Computed values

DFT (r2SCAN) run on Mg₂AgBi (P4/mmm, No. 123) finished: abs. cross section per particle volume (small sphere in water, 400–700 nm) = 15 μm²/μm³, abs. cross section per particle volume (small sphere in water, 700–1350 nm) = 4.6 μm²/μm³
DFT (r2SCAN) run on BaSr₃Mg₈ (P3m1, No. 156) finished: abs. cross section per particle volume (small sphere in water, 400–700 nm) = 31 μm²/μm³, abs. cross section per particle volume (small sphere in water, 700–1350 nm) = 3.5 μm²/μm³
DFT (r2SCAN) run on Sr₂Ir₃PdGe₄ (P-4m2, No. 115) finished: abs. cross section per particle volume (small sphere in water, 400–700 nm) = 27 μm²/μm³, abs. cross section per particle volume (small sphere in water, 700–1350 nm) = 4.6 μm²/μm³
DFT (r2SCAN) run on Ca₄Ni (Pm-3m, No. 221) finished: abs. cross section per particle volume (small sphere in water, 400–700 nm) = 46 μm²/μm³, abs. cross section per particle volume (small sphere in water, 700–1350 nm) = 6.3 μm²/μm³
DFT (r2SCAN) run on Ca₇SnGe₂N₂ (Cmmm, No. 65) finished: abs. cross section per particle volume (small sphere in water, 400–700 nm) = 13 μm²/μm³, abs. cross section per particle volume (small sphere in water, 700–1350 nm) = 3.9 μm²/μm³
DFT (r2SCAN) run on Hf2TlC (P63/mmc) finished: abs. cross section per particle volume (small sphere in water, 400–700 nm) = 16 μm²/μm³, abs. cross section per particle volume (small sphere in water, 700–1350 nm) = 5.0 μm²/μm³
DFT (r2SCAN) run on BaLa₂Ag₂In₂ (R-3m, No. 166) finished: abs. cross section per particle volume (small sphere in water, 400–700 nm) = 20 μm²/μm³, abs. cross section per particle volume (small sphere in water, 700–1350 nm) = 5.0 μm²/μm³
DFT (r2SCAN) run on Sc₄SbPTe₂ (P2/m, No. 10) finished: abs. cross section per particle volume (small sphere in water, 400–700 nm) = 13 μm²/μm³, abs. cross section per particle volume (small sphere in water, 700–1350 nm) = 7.9 μm²/μm³
DFT (r2SCAN) run on HfFeC (P-62m, No. 189) finished: abs. cross section per particle volume (small sphere in water, 400–700 nm) = 10 μm²/μm³, abs. cross section per particle volume (small sphere in water, 700–1350 nm) = 5.1 μm²/μm³
DFT (r2SCAN) run on CaYPd₄Sn₂ (P-6m2, No. 187) finished: abs. cross section per particle volume (small sphere in water, 400–700 nm) = 29 μm²/μm³, abs. cross section per particle volume (small sphere in water, 700–1350 nm) = 6.9 μm²/μm³
DFT (r2SCAN) run on WMo₅ (C2/m, No. 12) finished: abs. cross section per particle volume (small sphere in water, 400–700 nm) = 9.0 μm²/μm³, abs. cross section per particle volume (small sphere in water, 700–1350 nm) = 4.7 μm²/μm³
DFT (r2SCAN) run on Mg4Pd15Sb (P4/mmm) finished: abs. cross section per particle volume (small sphere in water, 400–700 nm) = 16 μm²/μm³, abs. cross section per particle volume (small sphere in water, 700–1350 nm) = 5.0 μm²/μm³